| Crystal | Symmetry | Case | Functional | Remark | Result |
|---|---|---|---|---|---|
| ScInSi<sub>2</sub>O<sub>7</sub> | Imma, orthorhombic | - | SevenNet-0 (machine-learned potential) | doubtful: the cell and its end members may not have kept one structure | energy of mixing from In2Si2O7 and Sc2Si2O7 in the Fd-3m structure 6.837 meV/atom |
| hafnium(IV) sulfide | R-3m, rhombohedral | two-dimensional (2D) nanosheet, 3 monolayers | HSE12 | - | computed smallest direct gap 3.214 eV |
| Sr<sub>3</sub>Sn<sub>2</sub>O<sub>7</sub> | Cmcm, orthorhombic | Ag incorporated on the Sr sublattice (8-fold site), 1-in-6 replacement | DD-PBE0 | - | computed widest gap near the Fermi level 1.845 eV; computed gap between filled and empty levels 1.584 eV; net spin moment of the cell 1 μB; largest spin moment on one atom 0.408 μB |
| ZrNi<sub>6</sub>Al | P4/mmm, tetragonal | neutral Ni vacancy (next to 4 Al and 8 Ni), 32-site supercell | GGA-PBEsol | - | density of states within about 0.4 eV of the Fermi level 0.778 states/eV per atom |
| Ba2PbF6 | Immm | - | HISS | - | computed band gap 6.94 eV |
| Rh<sub>2</sub>PtIn | I4/mmm, tetragonal | neutral In antisite on the Pt site, 32-site supercell | r2SCAN+SOC | - | density of states within about 0.4 eV of the Fermi level 0.890 states/eV per atom |
| PtPd3 | P-6m2 | (11-20) surface, 8.2 Å film | HSE | - | work function 4.81 eV |
| RbLiCd3O4 | Cm | (010) surface, 3.7 Å film | GAM | doubtful: it includes the strain energy of another functional's geometry | surface energy 0.41 J/m² |
| perovskite yttrium orthochromite(001) slab | - | 10.4 Å slab | r²SCAN | not the ground state | net magnetic moment 0.60 μB per atom |
| Rb<sub>2</sub>WClI<sub>2</sub>Br<sub>3</sub> | Fmm2, orthorhombic | - | optB88-vdW | doubtful: it includes the strain energy of another functional's geometry | energy of mixing from Rb2WClBr5 and Rb2WClI5 in the I4mm structure 5.523 meV/atom |
| Ca<sub>3</sub>AgIn<sub>2</sub>(110) slab | P4/mmm, tetragonal | 10.5 Å slab | PET-OMAD-S (machine-learned potential) | - | surface energy 0.55 J/m² |
| SnGe<sub>2</sub>SSe<sub>2</sub> | P3m1, trigonal | neutral Se antisite on the Sn site (next to 3 S and 3 Se), pure-element reservoirs, 36-atom supercell | MS1 | doubtful: it includes the strain energy of another functional's geometry | formation energy 0.61 eV |
| SrHN(110) slab | I4mm, tetragonal | 7.9 Å slab | HISS | - | electron affinity 0.97 eV |
| PtPdV6Si4 | Pm | - | HISS | - | computed band gap 0.00 eV |
| SiSTe | P2<sub>1</sub>/c, monoclinic | - | vdW-DF-cx | - | hole mass (harmonic mean over directions) 1.634 m_e |
| Hf<sub>2</sub>ZrSn<sub>2</sub>Se<sub>10</sub> | P-1, triclinic | neutral Se vacancy (next to 1 Sn and 2 Zr), pure-element reservoirs, 30-atom supercell | PET-MAD-S 1.6 (machine-learned potential) | doubtful: it includes the strain energy of another functional's geometry | formation energy 1.90 eV |